The reaction Hf-O + HBr → Hf-Br + H-O of one molecule with one Hf-O bond in amorphous HfAl2O5 (at one 2.11 Å bond picked as typical, with the attacked Hf bonded to 7 O, and the leaving O to 2 Al and 1 Hf at angles of 100° and 101° to the bond, before the molecule comes) was studied in r2SCAN+rVV10 (remark: a learned potential made the glass), where its Bader charge of the attacked Hf equals 2.63 e and its Bader charge of the leaving O equals -1.53 e.